Crystal & Space group & Case & Method & Remark & Mean electron effective mass [m_e] \\
\hline
cesium mercury thallium chloride (CsHgTlCl6) & P312, #149 & +2% strain applied along the [11-20] axis & MVS & - & 1.11 \\
Th2NAsO & P1, #1 & - & r²SCAN+rVV10 & - & 0.69 \\
C8H16N2O8S2 & P-1, #2 & -1% strain applied along the [001] axis & HSE06+D3 & doubtful & 3.73 \\
K2NiF4-type Ca2GeO4 & - & biaxially strained by -0.75% in the (100) plane & DFT-LDA & - & 0.44 \\
cesium yttrium hydride (CsY2H7) & Cmmm, #65 & - & DFT (PBEsol) & - & 0.62 \\
Hg3PI3 & Pm, #6 & - & r2SCAN meta-GGA & - & 0.13 \\
magnesium hafnium zirconium nitride (Mg2HfZrN4) & P2/m, #10 & biaxially strained by +1% in the (001) plane & MGGAC & doubtful & 0.39 \\
potassium sodium gold antimonide (K3NaAu2Sb2) & Pm, #6 & - & PBEsol+D3 & - & 0.27 \\